Simulation summary

Ag4MgSc3 [P4/mmm, #123] by DFT (r2SCAN) -> lightness (L*) 74, redness (a*) 5, CIELAB yellow-blue coordinate b* 2, chroma C* 5
Cs2Pa(BO3)2 [R-3m] by r2SCAN shifted to the HSE06 gap -> direct-transition absorption onset at α = 1 × 10⁴ cm⁻¹ 3.70 eV, calculated offset of the absorption onset above the band gap 0.80 eV, direct-transition absorption onset at α = 10 × 10⁴ cm⁻¹ 7.01 eV, direct contribution to the absorption coefficient at 589 nm 0.00 per μm, photovoltaic efficiency limit of a 0.5 μm film from direct optical transitions 1.6 %
Mn2Cu2O7 [Fdd2, #43] by r2SCAN+U -> average Cu Bader charge 1.29 e, average Mn Bader charge 2.02 e, average O Bader charge -0.95 e
MnY2Na3O6 [C2/m, #12] by r2SCAN+U -> Mn–O nearest-neighbor distance 1.95 angstrom, Y–O nearest-neighbor distance 2.25 angstrom, Na–O nearest-neighbor distance 2.39 angstrom